- gas-phase ion-pair formation e⁻ + Sn(tBu)(NMe2)2 → Sn(tBu)(NMe2)⁺ + NMe2⁻ + e⁻: B2GP-PLYP-D3(BJ)//ωB97X-D3(BJ) (remark: not checked against measurements) thermodynamic threshold energy at 0 K 7.63 eV
- gas-phase dissociative ionization e⁻ + Si(OtBu)3 → Si(OtBu)2 + OtBu⁺ (rearranged) + 2 e⁻: r²SCAN-D4//ωB97X-D3(BJ) (remark: not checked against measurements) thermodynamic threshold energy at 0 K 9.01 eV
- dissociative electron attachment to gas-phase CF₃CF₂CH₃ yielding H⁻ and CF₃CF₂CH₂, parent molecule: 1,1,1,2,2-pentafluoropropane: CCSD(T)//ωB97X-D3(BJ) (remark: not checked against measurements) thermodynamic threshold energy at 0 K 3.75 eV
- gas-phase dissociative ionization e⁻ + EtCHO → CH3CHCHO⁺ + H + 2 e⁻, parent molecule: propanal: B2GP-PLYP-D3(BJ)//ωB97X-D3(BJ) (remark: this method's mean absolute error is over its lab check's limit) thermodynamic threshold energy at 0 K 12.44 eV
- electron-impact ion-pair formation from gas-phase OsBr₂ giving OsBr⁺ and Br⁻: B2GP-PLYP-D3(BJ)//ωB97X-D3(BJ) (remark: not checked against measurements) thermodynamic threshold energy at 0 K 8.74 eV
- electron-attachment-induced fragmentation of vapor-phase MnBr(CO) into Mn(CO)⁻ and neutral Br: ωB97M-V//ωB97X-D3(BJ) (remark: not checked against measurements; spin-contaminated) thermodynamic threshold energy at 0 K 3.11 eV
- gas-phase ion-pair formation e⁻ + SnCl4(PMe3) → SnCl3(PMe3)⁺ + Cl⁻ + e⁻: PBE0-D3(BJ)//ωB97X-D3(BJ) (remark: not checked against measurements) thermodynamic threshold energy at 0 K 6.04 eV
- gas-phase dissociative electron attachment e⁻ + Zr(NH2)(NMe2) → Zr(NH2)⁻ + NMe2: ωB97M-V//ωB97X-D3(BJ) (remark: not checked against measurements; a ground state's spin is unsure; spin-contaminated) thermodynamic threshold energy at 0 K 3.28 eV
- gas-phase electron-impact dissociative ionization e + CoCl(CO)₂ → Co(CO)₂⁺ + Cl + 2e: B2GP-PLYP-D3(BJ)//ωB97X-D3(BJ) (remark: not checked against measurements) thermodynamic threshold energy at 0 K 10.71 eV
- dissociative electron attachment to gas-phase WS₂ yielding S⁻ and WS: B2GP-PLYP-D3(BJ)//ωB97X-D3(BJ) (remark: not checked against measurements; a ground state's spin is unsure; spin-contaminated) thermodynamic threshold energy at 0 K 3.35 eV
- gas-phase dissociative electron attachment e⁻ + WOCl4(SMe2) → WCl4(SMe2)⁻ + O: PBE0-D3(BJ)//ωB97X-D3(BJ) (remark: not checked against measurements) thermodynamic threshold energy at 0 K 3.54 eV
- the gas-phase dissociative ionization e⁻ + SiMeCl2 → SiMeCl + Cl⁺ + 2 e⁻: B2GP-PLYP-D3(BJ)//ωB97X-D3(BJ) (remark: not checked against measurements) thermodynamic threshold energy at 0 K 16.26 eV